{"compound": "InAs (indium arsenide)", "system": "C interstitial", "method": "HSE", "remark": "a lower state may be missing; a further charge may be stable; this method missed its lab check", "most positive stable charge [e]": 1, "minimum stable charge q_min [e]": 0.00}
{"compound": "orthorhombic tantalum(V) nitride", "system": "Cu interstitial", "method": "r²SCAN with HSE06 band edges", "remark": "a lower state may be missing; a further charge may be stable", "most positive stable charge [e]": 3, "minimum stable charge q_min [e]": 0.00}
{"compound": "rhombohedral germanium telluride", "system": "As substituting for Te", "method": "DD-RSH-CAM", "remark": "this method missed its lab check", "most positive stable charge [e]": 0.00, "minimum stable charge q_min [e]": -1}
{"compound": "Ge (germanium)", "system": "Ta substitutional", "method": "r²SCAN with HSE06 band edges", "remark": "a further charge may be stable; this method missed its lab check", "most positive stable charge [e]": 0.00, "minimum stable charge q_min [e]": -1}